Computed values

According to r²SCAN with spin–orbit coupling, Ag3Ga3SiSe8 (space group P-4) has an undoped electrical conductivity over relaxation time along the a axis at 900 K of 0.0010 ×10¹⁸ per Ω m s and a c-axis electrical conductivity per relaxation time σ/τ of the undoped material at 900 K of 0.00079 ×10¹⁸ per Ω m s.

According to HSE06 with spin–orbit coupling, mobile electrons in intermetallic LiMg2Ga (space group Fm-3m) has a S (600 K, doping 1e+18 cm⁻³) of -5 μV K⁻¹, a S (600 K, doping 1e+19 cm⁻³) of -5 μV K⁻¹, a S (600 K, doping 1e+20 cm⁻³) of -6 μV K⁻¹ and a S (600 K, doping 1e+21 cm⁻³) of -12 μV K⁻¹.